{"formula": "Ti3Ni3GeSi2", "case": "(10-10) film, about 10 Å thick (on the ordered crystal's own axes), with V for the outermost Si", "xc": "PBEsol", "net magnetization [Bohr magnetons per atom]": 0.36}
{"formula": "monoclinic PdGeSe4", "sg": "P2/m", "xc": "rVV10", "E_f [eV per atom]": -0.18}